| Compound | Space group | Theory | Permittivity at 633 nm (ε1) | Permittivity at 633 nm (ε2) |
|---|---|---|---|---|
| HfWMn2 | Fm-3m | r2SCAN | 18 | 41 |
| Fe3Co2 | I4/mmm | r2SCAN | -1.9 | 17 |
| Ag3ZnGaAl | P2_1/m | r2SCAN | -26 | 19 |
| Zr3NiPt2ZnGa2 | Amm2 | r2SCAN | 4.5 | 28 |
| ScMgIrPd | P4mm | r2SCAN | -11 | 16 |
| NbRhZn | P63/mmc | r2SCAN | 2.8 | 31 |
| Ta5W4Cr | P4/mmm | r2SCAN | -1.5 | 16 |
| SrHg3 | P6_3/mmc | r2SCAN | -6.1 | 9.8 |
| Y2Au2Pb | P4_2/mnm | r2SCAN | -6.5 | 24 |
| Sr3Cu2Si2 | C2/m | r2SCAN | 5.8 | 15 |
| Sc7Ir2Te2 | Imm2 | r2SCAN | 2.7 | 12 |
| Ca6In5Sn | Cmmm | r2SCAN | -11 | 11 |
| Zr4C3Sb | P6_3/mmc | r2SCAN | -2.8 | 15 |
| FrAmTe2 | R-3m | r²SCAN+rVV10 | 5.6 | 3.4 |
| BaMg2Si2 | P4/nmm | r2SCAN | 13 | 15 |
| Y2NiIrB2N2 | P-4m2 | r2SCAN | -0.36 | 9.1 |